Simulation summary

At the revTPSS level, C<sub>3</sub>Si<sub>2</sub>Sn [P3m1] (ε<sub>biax</sub> = -3% in the (0001) plane) shows a strain energy of 31.52 meV/atom and an avg. in-plane stress (+ = tension) of -14.13 GPa.
At the MEAM (force field) level, MnNi [P4/mmm] (under uniaxial strain of -1.5% in the [001] direction) shows a strain energy of 0.918 meV/atom and a tension-positive uniaxial stress of -1.654 GPa.